DFT results

According to r²SCAN+U+rVV10, CaNi$_4$O$_8$ (space group R$\bar{3}$m, No. 166) has a bulk modulus of 110 GPa.
At the r²SCAN+rVV10 level, LaSc$_4$Au$_5$ (space group P4/mmm, No. 123) shows an atomic volume of 20.3 Å³/atom.
At the r2SCAN level, the (010) AgCd$_{15}$Be$_8$O$_{24}$ surface (space group P1, No. 1) shows a surface energy of 0.97 J/m^2.
At the r²SCAN+D4 level, AsTeSe$_4$ (space group C2/m, No. 12) shows a shear modulus of elasticity of 14 GPa and an elastic modulus (E) of 37 GPa.